First-principles data

compound & case & theory & remark & result \\
\hline
thermal ABC-type ALD of Al$_3$Ti (A = TiF$_4$, B = AlI$_3$, C = H$_2$) on Al-terminated Al$_3$Ti(110) & doses: 10 Pa for 2 s then 100 Pa for 10 s then 100 Pa for 10 s, with 5 s purges & a mean-field microkinetic model on r2SCAN+rVV10//rev-vdW-DF2 (worse than guessing on published processes) & this model missed its lab check; no growth of Al3Ti, with solid AlF3 favoured; that may be false, as this functional puts deposition too far uphill & net areal density of Al atoms added per cycle at 100 °C 0.00 atoms/nm²; net areal density of Ti atoms added per cycle at 100 °C 0.00 atoms/nm² \\
Ni(CH$_2$CHCH$_2$)$_2$/Al(N(CH$_3$)$_2$)3/H$_2$ thermal ALD process for NiAl on Al/Ni-terminated NiAl(110) & doses: 10 Pa for 2 s then 100 Pa for 10 s then 100 Pa for 10 s, with 5 s purges & a mean-field microkinetic model on RPBE//rev-vdW-DF2 (worse than guessing on published processes) & this model missed its lab check; growth from the precursor alone may be false; the model has no sink for the precursor's carbon, so any that stays limits growth; no growth of NiAl; that may be false, as this functional puts deposition too far uphill & net areal density of Al atoms added per cycle at 100 °C 0.00 atoms/nm²; net areal density of Ni atoms added per cycle at 100 °C 0.00 atoms/nm²; net areal density of Al atoms added per cycle at 200 °C 0.00 atoms/nm²; net areal density of Ni atoms added per cycle at 200 °C 0.00 atoms/nm²; net areal density of Al atoms added per cycle at 400 °C 0.00 atoms/nm²; net areal density of Ni atoms added per cycle at 400 °C 0.00 atoms/nm² \\
thermal ALD of RuAl on Al-terminated RuAl(100) from Ru(acac)3, then Al(N(CH3)2)3, then H2 & doses: 10 Pa for 2 s then 100 Pa for 10 s then 100 Pa for 10 s, with 5 s purges, acac: acetylacetonate & a mean-field microkinetic model on optB88-vdW//rev-vdW-DF2 (worse than guessing on published processes) & this model missed its lab check; the model has no sink for the precursor's carbon, so any that stays limits growth; saturation is unsure, as dense layers rebuild the surface; no growth of RuAl, with solid Al2O3 favoured; that may be false, as this functional puts deposition too far uphill; not yet steady & net areal density of Al atoms added per cycle at 200 °C 0.00 atoms/nm²; net areal density of Ru atoms added per cycle at 200 °C 0.010 atoms/nm² \\
thermal ALD of TiAl on Al-terminated γ-TiAl(110) from Ti(CH3)Cl3, then Al(CH3)3 & doses: 10 Pa for 2 s then 100 Pa for 10 s, with 5 s purges & a mean-field microkinetic model on r2SCAN+rVV10//rev-vdW-DF2 (worse than guessing on published processes) & this model missed its lab check; growth from the precursor alone may be false; the model has no sink for the precursor's carbon, so any that stays limits growth; saturation is unsure, as dense layers rebuild the surface; the slab's lower magnetic state isn't used; no growth of TiAl, with solid C favoured; that may be false, as this functional puts deposition too far uphill; the precursor alone deposits more if its residues can form a compound; not yet steady & net areal density of Al atoms added per cycle at 300 °C 0.092 atoms/nm²; net areal density of Ti atoms added per cycle at 300 °C 0.00 atoms/nm² \\
thermal ALD of CuAl2 on Al-terminated θ-CuAl2(001) from Cu(P(CH3)3)(acac), then AlH3(N(CH3)3) & doses: 10 Pa for 2 s then 100 Pa for 10 s, with 5 s purges, acac: acetylacetonate & a mean-field microkinetic model on rev-vdW-DF2 (worse than guessing on published processes) & this model missed its lab check; the precursor already loosens a ligand as it lands; the model has no sink for the precursor's carbon, so any that stays limits growth; saturation is unsure, as dense layers rebuild the surface; the cycles deposit an excess of the co-reactant's metal, with solid Al2O3 favoured; the co-reactant alone keeps depositing its own metal & net areal density of Al atoms added per cycle at 100 °C 5200 atoms/nm²; net areal density of Cu atoms added per cycle at 100 °C 0.00 atoms/nm²; net areal density of Al atoms added per cycle at 200 °C 1.2e+06 atoms/nm²; net areal density of Cu atoms added per cycle at 200 °C 0.025 atoms/nm²; net areal density of Al atoms added per cycle at 300 °C 6.9e+06 atoms/nm²; net areal density of Cu atoms added per cycle at 300 °C 0.00 atoms/nm² \\
IrAl growth by thermal ALD (Ir(CH$_2$CHCH$_2$)(CO)$_3$ → Al(CH$_3$CH(CH$_2$)CH$_3$)3) on IrAl(110) with Al/Ir termination & doses: 10 Pa for 2 s then 100 Pa for 10 s, with 5 s purges & a mean-field microkinetic model on optB88-vdW//rev-vdW-DF2 (worse than guessing on published processes) & this model missed its lab check; growth from the precursor alone may be false; the model has no sink for the precursor's carbon, so any that stays limits growth; no growth of IrAl, with solid C favoured; that may be false, as this functional puts deposition too far uphill; not yet steady & net areal density of Al atoms added per cycle at 100 °C 0.00 atoms/nm²; net areal density of Ir atoms added per cycle at 100 °C 0.021 atoms/nm² \\
three-step thermal ALD of CoAl on the Al/Co-terminated (110) surface of CoAl with Co(acac)3, AlI$_3$ and H$_2$ pulsed in that order & doses: 10 Pa for 2 s then 100 Pa for 10 s then 100 Pa for 10 s, with 5 s purges, acac: acetylacetonate & a mean-field microkinetic model on rev-vdW-DF2 (worse than guessing on published processes) & this model missed its lab check; the model has no sink for the precursor's carbon, so any that stays limits growth; by-products leave only because the model's crowding weakens their binding; self-limited growth & net areal density of Al atoms added per cycle at 400 °C 0.66 atoms/nm²; net areal density of Co atoms added per cycle at 400 °C 0.66 atoms/nm² \\
thermal-mode ALD of Al$_3$Ta, step 1 TaF$_5$, step 2 Al(C$_2$H$_5$)$_3$, on the Al-terminated Al$_3$Ta(110) growth surface & doses: 10 Pa for 2 s then 100 Pa for 10 s, with 5 s purges & a mean-field microkinetic model on rev-vdW-DF2 (worse than guessing on published processes) & this model missed its lab check; whether it grows is reversed if a metal atom can join or leave the film with one halogen; growth; the co-reactant alone keeps depositing its own metal & net areal density of Al atoms added per cycle at 200 °C 19 atoms/nm²; net areal density of Ta atoms added per cycle at 200 °C 5.6 atoms/nm² \\
RhAl thermal ALD on Al/Rh-terminated RhAl(110) using RhCl₃ followed by Al(CH₃CH(CH₂)CH₃)3 & doses: 10 Pa for 2 s then 100 Pa for 10 s, with 5 s purges & a mean-field microkinetic model on optB88-vdW//rev-vdW-DF2 (worse than guessing on published processes) & this model missed its lab check; growth from the precursor alone may be false; saturation is unsure, as dense layers rebuild the surface; self-limited growth, with solid C favoured & net areal density of Al atoms added per cycle at 200 °C 9.0 atoms/nm²; net areal density of Rh atoms added per cycle at 200 °C 8.8 atoms/nm² \\
thermal-mode ALD of Al$_3$Sc, step 1 ScI$_3$, step 2 Al(CH$_3$)$_2$Cl, step 3 H$_2$, on the Al$_3$Sc(111) growth surface with both Al and Sc in the terminating layer & doses: 10 Pa for 2 s then 100 Pa for 10 s then 100 Pa for 10 s, with 5 s purges & a mean-field microkinetic model on optB88-vdW//rev-vdW-DF2 (worse than guessing on published processes) & this model missed its lab check; saturation is unsure, as dense layers rebuild the surface; no growth of Al3Sc, with solid Al4C3 favoured; that may be false, as this functional puts deposition too far uphill; not yet steady & net areal density of Al atoms added per cycle at 100 °C 0.00 atoms/nm²; net areal density of Sc atoms added per cycle at 100 °C 0.00 atoms/nm² \\